Calculated properties

GGA-PBEsol predicts that a (211)-oriented surface of aluminum molybdenum oxide (Al2MoO6) (P42/mnm, No. 136) has a surface formation energy of 0.96 J m⁻².
r2SCAN meta-GGA gives barium zinc aluminum silicide (BaZnAl4Si2) (R3m, No. 160) an E_surf for the lowest-energy termination of the most easily formed face of 0.66 J m⁻².
r2SCAN+rVV10 gives Li2H4TeO6 (C2/m, No. 12) a volume of 8.6 Å3/atom.
r2SCAN+rVV10 predicts that vanadium molybdenum oxide (V2Mo2O11) (P21/m, No. 11) has a magnetization M of 0.00 μB per atom.